According to r²SCAN+rVV10, hexagonal C (0001) on trigonal GaPO4 (0001) (remark: this method failed a lab check: work of separation) has a work per unit area to separate the interface into two free surfaces of 0.270 J m-2.
According to r²SCAN+rVV10, rock-salt InTe (110) on cubic Y2O3 (110) (remark: this method failed a lab check: work of separation) has a work per unit area to separate the interface into two free surfaces of 0.795 J m-2.
According to r²SCAN+rVV10, P63/mmc Mg(0001) on Fd-3m LaMg2(111) has a work per unit area to separate the interface into two free surfaces of 1.53 J m-2, a minimum distance across the interface d_min of 3.08 angstrom and a V_CPD of 0.766 eV.
At the r²SCAN+rVV10 level, hexagonal TaB2 (0001) on cubic ZnSe (110) (remark: this method failed a lab check: work of separation) shows a work per unit area to separate the interface into two free surfaces of 2.34 J m-2.
At the r²SCAN+rVV10 level, rhombohedral Bi4Te3 (10-14) on rhombohedral ZnCO3 (10-14) shows a work per unit area to separate the interface into two free surfaces of 0.339 J m-2, a minimum distance across the interface d_min of 2.73 angstrom and an interface dipole Δ of -0.569 eV.
At the r²SCAN+rVV10 level, Fm-3m Pd(111) on R-3m Bi2Se3(0001) (remark: this method failed a lab check: work of separation) shows a work per unit area to separate the interface into two free surfaces of 1.46 J m-2.
At the r²SCAN+rVV10 level, F-43m CdTe(110) on Fm-3m SrO(100) shows a work per unit area to separate the interface into two free surfaces of 0.386 J m-2, a minimum distance across the interface d_min of 2.22 angstrom and an interface dipole Δ of 1.68 eV.
At the r²SCAN+rVV10 level, orthorhombic MoO3 (100) on perovskite KMgH3 (110) shows a work per unit area to separate the interface into two free surfaces of 1.57 J m-2, a minimum distance across the interface d_min of 1.81 angstrom and an interface dipole Δ of 3.69 eV.
According to r²SCAN+rVV10, γ′-Cu3Al (001) on tetragonal AgLaOS (103) (remark: this method failed a lab check: work of separation) has a work per unit area to separate the interface into two free surfaces of 1.72 J m-2.
At the r²SCAN+rVV10 level, fcc Au (110) on β-KBiS2 (10-14), lattice match 2 (remark: this method failed a lab check: work of separation) shows a work per unit area to separate the interface into two free surfaces of 0.907 J m-2.
According to r²SCAN+rVV10, hexagonal PbI2 (0001) [4H polytype] on rhombohedral RbSmS2 (0001), lattice match 2 has a work per unit area to separate the interface into two free surfaces of 0.197 J m-2, a minimum distance across the interface d_min of 3.62 angstrom and an interface dipole Δ of 2.04 eV.
At the r²SCAN+rVV10 level, Fm-3m Al(100) on Pm-3m Ba3SnO(100), fit 3 shows a work per unit area to separate the interface into two free surfaces of 1.41 J m-2, a minimum distance across the interface d_min of 3.70 angstrom and a V_CPD of 1.66 eV.
At the r²SCAN+rVV10 level, cubic SrS (100) on rock-salt LuN (100) shows a work per unit area to separate the interface into two free surfaces of 0.554 J m-2, a minimum distance across the interface d_min of 2.95 angstrom and an interface dipole Δ of -0.461 eV.
At the r²SCAN+rVV10 level, cubic Y2O3 (110) on fluorite CaF2 (110) shows a work per unit area to separate the interface into two free surfaces of 1.97 J m-2, a minimum distance across the interface d_min of 2.23 angstrom and an interface dipole Δ of 0.102 eV.
According to r²SCAN+rVV10, cuprite Cu2O (111) on orthorhombic CaH2 (001) has a work per unit area to separate the interface into two free surfaces of 1.38 J m-2, a minimum distance across the interface d_min of 1.50 angstrom and an interface dipole Δ of 1.64 eV.
According to r²SCAN+rVV10, tetragonal BaTe3 (001) on tetragonal Pb2ZrTiO6 (110) [perovskite (100)] has a work per unit area to separate the interface into two free surfaces of 0.310 J m-2, a minimum distance across the interface d_min of 3.18 angstrom and an interface dipole Δ of -0.668 eV.
At the r²SCAN+rVV10 level, F-43m BP(110) on P63/mmc MoTe2(0001) shows a work per unit area to separate the interface into two free surfaces of 0.348 J m-2, a minimum distance across the interface d_min of 3.59 angstrom and an interface dipole Δ of 0.215 eV.
At the r²SCAN+rVV10 level, I4/mmm VNi3(001) on I41/a BaWO4(001) (remark: this method failed a lab check: work of separation) shows a work per unit area to separate the interface into two free surfaces of 1.63 J m-2.
At the r²SCAN+rVV10 level, Fm-3m Pt(111) on Fm-3m Cu(111), fit 2 shows a work per unit area to separate the interface into two free surfaces of 4.09 J m-2, a minimum distance across the interface d_min of 2.42 angstrom and a V_CPD of 0.853 eV.
According to r²SCAN+rVV10, tetragonal BaSe3 (100) on cubic SrS (100) has a work per unit area to separate the interface into two free surfaces of 0.398 J m-2, a minimum distance across the interface d_min of 3.02 angstrom and an interface dipole Δ of 0.860 eV.
At the r²SCAN+rVV10 level, tetragonal ZrO2 (001) on ferroelectric orthorhombic HfO2 (100) shows a work per unit area to separate the interface into two free surfaces of 3.49 J m-2, a minimum distance across the interface d_min of 2.13 angstrom and an interface dipole Δ of -0.103 eV.
According to r²SCAN+rVV10, tetragonal BaNb4O6 (001) on monoclinic Ir4Si5 (001) has a work per unit area to separate the interface into two free surfaces of 1.76 J m-2, a minimum distance across the interface d_min of 1.70 angstrom and a V_CPD of -1.12 eV.
At the r²SCAN+rVV10 level, P4/nmm ThOTe(001) on Fd-3m Ge(100) shows a work per unit area to separate the interface into two free surfaces of 0.860 J m-2, a minimum distance across the interface d_min of 3.20 angstrom and an interface dipole Δ of 0.274 eV.
According to r²SCAN+rVV10, fcc Al (111) on rhombohedral Sb (0001) has a work per unit area to separate the interface into two free surfaces of 0.701 J m-2, a minimum distance across the interface d_min of 2.78 angstrom and a V_CPD of -0.144 eV.